amorphous Ga-Zn oxide (Ga:Zn = 1:2), Ga atom (bonded to 4 O at 1.83 to 1.88 Å) (the 2nd highest in coupling of 3 such), defect-free, quenched sample 2 | HSE06 on r²SCAN geometries (remark: such values missed their lab check; a learned potential made the glass; the sign means little, as η is near 1) | quadrupole coupling C_Q of ⁷¹Ga: 13.8 MHz
a rearranged form of amorphous InGaZnO4 with OH, after replacing 3.4 OH per nm² by Br, 1.16 nm² cell | HSE06//r²SCAN+rVV10 (remark: a rebuilt layer, which a real surface needn't reach; one patch of a glass that a learned potential made) | shift of the vacuum level from the unmodified surface (against the potential deep in the slab): 0.71 eV
the aqueous cleavage of the B-O bond of [B(OH)2F-OSiH3]⁻ (a cluster model of borosilicate glass) by water, 3 further explicit waters, in pure water, dissociative path | PBE0-D3(BJ)/SMD//B3LYP-D4 (remark: this method missed its lab check) | Gibbs energy barrier at 25 °C (largest rise from the reactants or any minimum reached first): 58.7 kJ/mol | log10 of the Eyring rate per bond in s⁻¹ (25 °C, in pure water): 2.5
Al1 Rh1 [Pm-3m, #221], isolated 0.74 nm thick (100) slab, 5 atomic layers, both faces Al-terminated | r2SCAN (remark: magnetic here, unlike the bulk, perhaps spuriously) | relaxed interlayer spacing (layers 1 and 2 from the top): 1.412 Å | relaxed interlayer spacing (layers 2 and 3 from the top): 1.579 Å | relaxed interlayer spacing (layers 3 and 4 from the top): 1.579 Å
amorphous In-Ga-Zn oxide (In:Ga:Zn = 2:1:1), In atom (neighbours O at 2.17, 2.20, 2.21, 2.28 and 2.32 Å; H at 1.79 Å; nearest metal Zn at 2.93 Å; 1.79 Å from the defect) at interstitial H (charge -1; as H on metal; nearest metals In at 1.8 Å, Zn at 2.0 Å, In at 2.8 Å, In at 2.9 Å and Ga at 2.9 Å) | r²SCAN ΔSCF (remark: not checked against measurements; a learned potential made the glass; usually not the lowest form at this charge; without the cell's charged background, about 0.2 eV higher per unit of positive charge) | core-level In 3d binding-energy shift (relative to its element's mean in the defect-free film): -0.14 eV
CoCl2(AsH3)⁻(g) → CoCl2⁻(g) + AsH3(g) | ωB97M-V//ωB97X-D3(BJ) (remark: not checked against measurements) | dissociation energy at 0 K: 0.06 eV
elementary step Ru(C2H4)* + * → Ru* + C2H4* on Ru(10-11) | RPBE//rev-vdW-DF2 (remark: this method puts whole depositions too far uphill) | reaction energy (each species adsorbed separately): 0.25 eV
amorphous In-Ga-Zn oxide (In:Ga:Zn = 1:1:4), Zn atom (bonded to 4 O; 3.47 Å from the defect) at interstitial H (charge +1; as a hydroxyl; nearest metals Zn at 2.3 Å, Zn at 2.4 Å, Zn at 2.4 Å, Zn at 2.6 Å and Zn at 2.7 Å) | r2SCAN (remark: such values missed their lab check; a learned potential made the glass; includes a lasting rearrangement of the glass) | quadrupole coupling C_Q of ⁶⁷Zn: -10.1 MHz | field-gradient asymmetry η: 0.70
Ru(EtCp)2 adsorbed on bare β-Mo2N(001), coverage 0.69 per nm², intact | r²SCAN+rVV10 (remark: partly dissociated, with a bond stretched by over 18%; the surface is metastable, as it has a lower form) | largest change in C-H bond length on adsorption: 0.065 Å
bcc W(110)/N/bcc W(110) junction with 3.5 N atoms per nm², listed from the bottom up, close-packed rows parallel | r2SCAN (remark: this method missed its lab check; an idealized interface) | work of separation (at the weakest cut): 5.67 J/m²
Al5 Ba3 [P63/mmc, #194], r2SCAN structure | PBEsol | mean Fermi velocity: 3.88 ×10⁵ m/s
gas-phase DEA pathway of TiF2(OH)2 with TiF2(OH)⁻ as the ionic fragment and OH as the neutral fragment | ωB97M-V//ωB97X-D3(BJ) (remark: not checked against measurements) | thermochemical threshold energy at 0 K: 3.69 eV
one N atom replacing one O atom in amorphous In-Ga oxide (In:Ga atomic ratio 1:1), at an O site originally bonded to Ga at 1.88 Å, Ga at 1.93 Å, In at 2.17 Å, Fermi level at the conduction band minimum, against ½N2 and ½O2 | HSE06 (remark: a learned potential made the glass; not checked against measurements, and a related check on crystals missed; a single hole may be bound too weakly; one site in one model) | formation energy (charge 0): 4.97 eV
Ti(NH)Cl4(ad) → Ti(HCl)NCl3(ad) on TiN(100) (N/Ti-terminated) | RPBE//rev-vdW-DF2 (remark: this method puts whole depositions too far uphill) | reaction energy (each species adsorbed separately): 1.32 eV
gas-phase dissociation Nb(NtBu)(NEt2)⁻ → Nb(NEt2)⁻ + NtBu | ωB97M-V//ωB97X-D3(BJ) (remark: not checked against measurements; a ground state's spin is unsure; spin-contaminated) | dissociation energy at 0 K: 5.26 eV
amorphous SiO2 with 4.1 OH per nm², O atom (in ClH2OSi; bonded to H and Si; donating an H bond to O) of the adsorbed product of the step O-SiHCl2* + H2O → O-SiHCl(OH)* + HCl (earlier: SiHCl3 binds at O-H and loses Cl as HCl), coverage 0.69 per nm² | HSE06 ΔSCF on r²SCAN+rVV10 geometries (remark: its lab check passed, but had no case like this; one small patch, and a learned potential made the glass; the surface is metastable, as it has a lower form; the product may have lower forms) | core-level O 1s binding energy (from the vacuum level of the adsorbate-free surface, calibrated to one measured line): 538.25 eV | core-level O 1s binding-energy shift (relative to the substrate's own line): 0.08 eV